{"compound": "ordered Mg2InSb0.5As0.5", "space_group": "P4/mmm", "system": "on the lattice of Li4In2SbAs", "method": "PBE", "remark": "doubtful", "density of states within about 0.2 eV of the Fermi energy [states/eV per atom]": 0.428}
{"compound": "Ga2SrSe4", "space_group": "Cccm", "system": "+1.2% biaxial strain in the (010) plane", "method": "PBEsol", "electron effective mass [m_0]": 0.36}
{"compound": "hexagonal diamond Si", "space_group": "P63/mmc", "method": "GFN1-xTB (tight binding)", "compression modulus [GPa]": 83, "measured": "Si (Fd-3m): bulk modulus = 97.7 GPa"}
{"compound": "LiTaO3", "space_group": "Cmcm", "method": "PW91", "ΔHf [eV/atom]": -2.67, "measured": "LiTaO3 (hexagonal, R3c): formation enthalpy = -1419.2 kJ/mol (298 K)"}